Compound & System & Functional & Remark & Mean ICOHP per S-Hf bond, added S with 3 Hf neighbors [eV] & ICOBI bond index of the S–Hf bonds, averaged over added S with Hf coordination number 3 \\
\hline
initially bare amorphous HfO2, after replacing 0.8 O per nm² by S & 1.20 nm² cell & r²SCAN+rVV10 & from a provisional projection; one patch of a glass that a learned potential made & -3.57 & 0.63 \\